Task: estimate the DFT (r2SCAN) result for CuSc3O6 [#2].
Answer: incompressibility 185 GPa

Task: estimate the SevenNet-l3i5 (machine-learned potential) result for HgLiAgSiTe4 [#82].
Answer: incompressibility 30 GPa

Task: estimate the DFT (PBEsol) result for AlIn2PAs2 [#156].
Answer: incompressibility 64 GPa

Q: What does DFT (PBEsol) give for ordered InP0.6As0.4 [#44]?
A: The incompressibility is 62 GPa.

Task: estimate the DFT (PBEsol) result for ZnPb2SnSeTe3 [#6].
Answer: incompressibility 33 GPa

Q: What does DFT (PBEsol) give for CuLi4NBr2 [#71]?
A: The incompressibility is 37 GPa.

Q: What does HSE06+D3(BJ) give for ordered ZrS0.5SeTe0.5 [#6]?
A: The incompressibility is 39 GPa.

Q: What does DFT-LDA give for ordered YSe0.75S0.25 [#221]?
A: The incompressibility is 99 GPa.

Task: estimate the DFT (r2SCAN) result for Sc2RuNi [P4/mmm].
Answer: incompressibility 134 GPa

Task: estimate the BEEF-vdW result for tetradymite-type Hf2PTe2 [R-3m].
Answer: incompressibility 32 GPa

Q: What does DFT (PBEsol) give for Ta3NbAs4Se4 [Pm]?
A: The incompressibility is 127 GPa.

Task: estimate the DFT (r2SCAN) result for Al3Co2Ru [#123].
Answer: incompressibility 203 GPa

Task: estimate the MACE-MPA-0 (machine-learned potential) result for ZrSn3S5Se3 [R3m].
Answer: incompressibility 32 GPa

Task: estimate the PET-OMat-S (machine-learned potential) result for Zn2Cd2Se3Te [Pm].
Answer: incompressibility 44 GPa

Q: What does MACE-MPA-0 (machine-learned potential) give for ScYSi [#139]?
A: The incompressibility is 72 GPa.

Task: estimate the PET-MAD-S 1.6 (machine-learned potential) result for ordered WNbGe0.5Si3.5 [#99].
Answer: incompressibility 175 GPa